dried a-SiO2 slab with a free OH coverage of 1.4 nm⁻² and strained Si exposed at the surface, C atom (in C9H17N2Zr; bonded to H, 2 C and Zr; one of 5 alike) of reacted ZrCp(NMe2)3 (split into C9H17N2Zr (on O) and C2H6N (on Si)), coverage 0.69 per nm²
functional: r2SCAN ΔSCF on r2SCAN+rVV10 geometries
remark: its lab check passed, but had no case like this; one small patch, and a learned potential made the glass; the surface is metastable, as it has a lower form; other products may be lower
carbon 1s ionisation energy referred to the adsorbate-free surface's vacuum level after calibration against a single measured line: 289.85 eV